With PBEsol, we obtain for AlAu3Mn (space group P21/m) a volume per atom of 15.8 A^3/atom.
With r2SCAN, we obtain for MgGeTeO6 (space group P312) a conduction-band effective mass of 0.38 m_e.